DFT results

formula; symmetry; case; theory; remark; result
ZrSi₂ (zirconium disilicide); Cmcm; tantalum diffusing interstitially, lattice parameters ordered b > a > c; r2SCAN meta-GGA; -; "net Bader charge of the Ta atom in the transition state 0.47 e; transition-state tantalum magnetic moment 0 μ_B; relaxation volume at the saddle point 22.1 Å3; d_min(Ta-Si) at the TS 2.46 Å; d_min(Ta-Zr) at the TS 2.75 Å"
an extra Bi atom in amorphous La2O3; -; charge +1, mean over cells' lowest sites; r2SCAN meta-GGA; a learned potential made the glass; "Bader charge on the Bi atom 0.60 e; total magnetic moment 0.0 μ_B"